Simulation summary

1. aluminum antimonide (AlSb), iron interstitial defect (Feᵢ), defect conc. 1E20/cm³, zero charge, 2 unpaired e⁻, temp. 300 K, relaxation-time approx.: PBEsol (partly with r2SCAN force constants) + T-matrix and Boltzmann transport (remark: the same calculation in r2SCAN missed its lab check; leaves out scattering by the defect's spin or reorientation) phonon frequency (below which 50% of the heat is carried) 1.1 THz, phonon mean free path (below which 50% of the heat is carried) 490 nm
2. 4H-SiC (P6₃mc), nickel interstitial defect (Niᵢ), 4H polytype, charge +1, 1 unpaired electron(s), no free-carrier scattering, 1×10²⁰ defects/cm³, 300 K, RTA: HSE06 (partly with r2SCAN force constants) + T-matrix and Boltzmann transport (remark: the same calculation in r2SCAN missed its lab check on dopants that give free carriers; the defect's scattering is probably a little low; leaves out scattering by the defect's spin or reorientation; rough, as its electronic state depends on the k-points) phonon frequency (below which 50% of the heat is carried) 2.4 THz, phonon mean free path (below which 50% of the heat is carried) 1800 nm